Calculated properties

| Crystal | Symmetry | Theory | Remark | ΔHf [eV/atom] |
|---|---|---|---|---|
| ordered BaZnSi0.5Ge0.5 | P-6m2 | DFT (LDA) | - | -0.47 |
| ordered ScTa0.5Nb0.5Ge | P-4m2 | LDA+SOC | doubtful: it includes the strain energy of another functional's geometry | -0.66 |